Simulation summary

- gas-phase dissociative electron attachment e⁻ + AlEt3 → AlEt2 + C2H5⁻: ωB97M-V//ωB97X-D3(BJ) (remark: not checked against measurements) thermochemical reaction threshold ΔE(0 K) 3.60 eV
- gas-phase dissociative electron attachment e⁻ + MoO2EtCl → MoO2Et + Cl⁻: B2GP-PLYP-D3(BJ)//ωB97X-D3(BJ) (remark: not checked against measurements) thermochemical reaction threshold ΔE(0 K) 0.95 eV
- the gas-phase dissociative ionization e⁻ + SbH2Et → SbH2 + C2H5⁺ + 2 e⁻: B2GP-PLYP-D3(BJ)//ωB97X-D3(BJ) (remark: not checked against measurements) thermochemical reaction threshold ΔE(0 K) 10.30 eV
- the gas-phase dissociative electron attachment e⁻ + CuCl(CNMe) → Cu(CNMe) + Cl⁻, CNMe: methyl isocyanide: PBE0-D3(BJ)//ωB97X-D3(BJ) (remark: not checked against measurements) thermochemical reaction threshold ΔE(0 K) 1.67 eV
- electron-induced dipolar dissociation of gaseous BOCl$_{2}$ into Cl⁻ and BOCl⁺: B2GP-PLYP-D3(BJ)//ωB97X-D3(BJ) (remark: not checked against measurements) thermochemical reaction threshold ΔE(0 K) 9.89 eV
- gas-phase dissociative ionization e⁻ + FeCp → Fe + Cp⁺ + 2 e⁻: CCSD(T)//ωB97X-D3(BJ) (remark: not checked against measurements; a ground state's spin is unsure) thermochemical reaction threshold ΔE(0 K) 11.11 eV
- gas-phase reaction e + CoH$_{2}$Cl → CoHCl + H⁺ + 2e: ωB97M-V//ωB97X-D3(BJ) (remark: not checked against measurements; unsure, as CCSD(T) disagrees; a ground state's spin is unsure; a species has a lower, rearranged form) thermochemical reaction threshold ΔE(0 K) 14.15 eV
- gas-phase dissociative ionization e⁻ + c-C4H7F → C4H7⁺ (SMILES [CH]1CCC1) + F + 2 e⁻, parent molecule: fluorocyclobutane: ωB97M-V//ωB97X-D3(BJ) thermochemical reaction threshold ΔE(0 K) 11.84 eV
- gas-phase dissociative electron attachment e⁻ + AsEt2 → AsEt + C2H5⁻: CCSD(T)//ωB97X-D3(BJ) (remark: not checked against measurements) thermochemical reaction threshold ΔE(0 K) 2.62 eV
- the gas-phase dissociative electron attachment e⁻ + CoCp(OH2) → Co(OH2) + Cp⁻: ωB97M-V//ωB97X-D3(BJ) (remark: not checked against measurements) thermochemical reaction threshold ΔE(0 K) 1.46 eV
- gas-phase dissociative ionization e⁻ + In(OMe)3 → In(OMe)2⁺ + OCH3 + 2 e⁻: r2SCAN-D4//ωB97X-D3(BJ) (remark: not checked against measurements) thermochemical reaction threshold ΔE(0 K) 10.01 eV
- the gas-phase dissociative electron attachment e⁻ + CuCl(SMe2) → CuCl⁻ + Me2S: PBE0-D3(BJ)//ωB97X-D3(BJ) (remark: not checked against measurements) thermochemical reaction threshold ΔE(0 K) 0.42 eV
- reaction TeBr(NH$_{2}$)(g) + e⁻ → TeBr⁻(g) + NH$_{2}$(g): r2SCAN-D4//ωB97X-D3(BJ) (remark: not checked against measurements) thermochemical reaction threshold ΔE(0 K) -0.08 eV
- electron-induced dipolar dissociation of gaseous HfOI into O⁻ and HfI⁺: PBE0-D3(BJ)//ωB97X-D3(BJ) (remark: not checked against measurements) thermochemical reaction threshold ΔE(0 K) 13.04 eV
- electron-induced dipolar dissociation of gaseous AsH$_{2}$I into I⁻ and AsH$_{2}$⁺: PBE0-D3(BJ)//ωB97X-D3(BJ) (remark: not checked against measurements) thermochemical reaction threshold ΔE(0 K) 8.63 eV
- gas-phase dissociative electron attachment e⁻ + Al(nBu)Cl2 → AlCl2 + nBu⁻: r2SCAN-D4//ωB97X-D3(BJ) (remark: not checked against measurements) thermochemical reaction threshold ΔE(0 K) 3.31 eV
- the gas-phase dissociative ionization e⁻ + GaCpMe → GaCp + CH3⁺ + 2 e⁻: PBE0-D3(BJ)//ωB97X-D3(BJ) (remark: not checked against measurements) thermochemical reaction threshold ΔE(0 K) 10.31 eV
- gas-phase dissociative ionization e⁻ + EtCOMe → CH3CH2CO + CH3⁺ + 2 e⁻, parent molecule: 2-butanone: PBE0-D3(BJ)//ωB97X-D3(BJ) thermochemical reaction threshold ΔE(0 K) 13.51 eV
- gas-phase DEA pathway of Mo(C2H4)(CO)2 with Mo(CO)2⁻ as the ionic fragment and C2H4 as the neutral fragment: ωB97M-V//ωB97X-D3(BJ) (remark: not checked against measurements) thermochemical reaction threshold ΔE(0 K) 0.77 eV
- gas-phase reaction e + SiCl$_{3}$ → SiCl$_{2}$ + Cl⁺ + 2e: CCSD(T)//ωB97X-D3(BJ) (remark: not checked against measurements) thermochemical reaction threshold ΔE(0 K) 15.67 eV
- gas-phase dissociative electron attachment e⁻ + SiMe3(dmae) → SiMe2(dmae) + CH3⁻, dmae: 2-dimethylaminoethoxo: ωB97M-V//ωB97X-D3(BJ) (remark: not checked against measurements) thermochemical reaction threshold ΔE(0 K) 3.97 eV
- gas-phase dissociative electron attachment e⁻ + AsHMe2 → AsMe2 + H⁻: B2GP-PLYP-D3(BJ)//ωB97X-D3(BJ) (remark: not checked against measurements) thermochemical reaction threshold ΔE(0 K) 2.46 eV
- the gas-phase dissociative electron attachment e⁻ + OsH4 → OsH3 + H⁻: B2GP-PLYP-D3(BJ)//ωB97X-D3(BJ) (remark: not checked against measurements) thermochemical reaction threshold ΔE(0 K) 2.40 eV
- the gas-phase dissociative ionization e⁻ + SiF2 → SiF + F⁺ + 2 e⁻: r2SCAN-D4//ωB97X-D3(BJ) (remark: not checked against measurements) thermochemical reaction threshold ΔE(0 K) 24.04 eV
- gas-phase dissociative ionization e⁻ + SiMe3(OEt) → SiMe3⁺ + OEt + 2 e⁻: CCSD(T)//ωB97X-D3(BJ) (remark: not checked against measurements; a structure keeps a stray imaginary mode) thermochemical reaction threshold ΔE(0 K) 11.37 eV
- gas-phase dissociative ionization e⁻ + SnMe3(SiCl3) → SnMe3 + SiCl3⁺ + 2 e⁻: ωB97M-V//ωB97X-D3(BJ) (remark: not checked against measurements) thermochemical reaction threshold ΔE(0 K) 10.81 eV
- gas-phase dissociative ionization e⁻ + ZnH(OiPr) → Zn(OiPr) + H⁺ + 2 e⁻: B2GP-PLYP-D3(BJ)//ωB97X-D3(BJ) (remark: not checked against measurements) thermochemical reaction threshold ΔE(0 K) 16.92 eV
- gas-phase ion-pair formation e⁻ + SeMe(SMe) → Se(SMe)⁻ + CH3⁺ + e⁻: r2SCAN-D4//ωB97X-D3(BJ) (remark: not checked against measurements) thermochemical reaction threshold ΔE(0 K) 10.49 eV
- BCl + H⁻ channel of DEA to gaseous BHCl: PBE0-D3(BJ)//ωB97X-D3(BJ) (remark: not checked against measurements) thermochemical reaction threshold ΔE(0 K) 2.29 eV
- the gas-phase dissociative ionization e⁻ + ZrF4(PMe3) → ZrF3(PMe3)⁺ + F + 2 e⁻: ωB97M-V//ωB97X-D3(BJ) (remark: not checked against measurements) thermochemical reaction threshold ΔE(0 K) 12.19 eV
- the gas-phase dissociative ionization e⁻ + RuH2(PF3)4 → RuH(PF3)4 + H⁺ + 2 e⁻: ωB97M-V//ωB97X-D3(BJ) (remark: not checked against measurements) thermochemical reaction threshold ΔE(0 K) 16.71 eV
- the gas-phase dissociative ionization e⁻ + TaCl5(PMe3) → TaCl5⁺ + PMe3 + 2 e⁻: PBE0-D3(BJ)//ωB97X-D3(BJ) (remark: not checked against measurements) thermochemical reaction threshold ΔE(0 K) 11.61 eV